We ran r2SCAN-D4 on a saddle from the learned potential OrbMol-v2 on the gas-phase reaction Ru(C2H5)Cp(CO)2 + SiH3NHSiH3 → Ru(N(SiH3)2)Cp(CO)2 + C2H6 (second reactant: a molecular model of an imide bridge; surface modeled: silicon nitride) (remark: not checked against measurements; DFT didn't confirm this saddle) and found that its electronic energy of the transition structure in step 2 of the 2-step singlet mechanism referenced to the isolated reactants is 194.9 kJ mol⁻¹.
We ran r2SCAN-D4 on a saddle from the learned potential OrbMol-v2 on the gas-phase protolysis IrClF5 + HCl → IrCl2F4 + HF (remark: not checked against measurements; DFT didn't confirm this saddle; strong spin-orbit coupling is left out) and found that its transition-state electronic energy relative to the separated reactants (quartet path, step 1 of 2) is 39.1 kJ/mol.
When the gas-phase oxidative addition NbHCp2 + H2 → NbH3Cp2 is calculated with PBE0-D3(BJ) on a saddle from the learned potential OrbMol-v2 (remark: not checked against measurements; DFT didn't confirm this saddle), the triplet transition-state electronic energy versus separated reactants is 247.3 kJ mol⁻¹.
When gas-phase abstraction from SiCl(CH₃)₃ by atomic fluorine to form SiCl(CH₂)(CH₃)₂ and HF is calculated with r2SCAN-D4 on a saddle from the learned potential OrbMol-v2 (remark: not checked against measurements; DFT didn't confirm this saddle), the TS electronic energy relative to isolated reactants (doublet surface) is -8.7 kJ mol⁻¹.